DFT results

[r²SCAN] Co at the (10-12)[1-210] symmetric tilt grain boundary of hcp Ru, Γ = 1/0.69 atoms/nm² (remark: not checked against measurements): free-surface segregation energy from a substitutional site in bulk Ru (negative if bound) (solute left where the cleavage finds it) = -0.44 eV